crystal & case & method & distance from the sheet's mid-plane [Å] & Bader charge of Rh [e] & Hirshfeld moment of Rh [μB] & net spin moment [μB] & shortest Rh-Ga distance [Å] & shortest Rh-S distance [Å] \\
\hline
one Rh atom on free-standing pristine monolayer GaS & at the transition state for passing through & r²SCAN+rVV10 & 1.51 & -0.13 & 0.50 & 1 & 2.26 & 2.32 \\